First-principles data

PBEsol predicts that Si: silicon with 1 C, 1 N and 2 H added, and 1 Si removed, in charge state −1, structure 18ffca has an energy relative to the starting structure of -0.35 eV.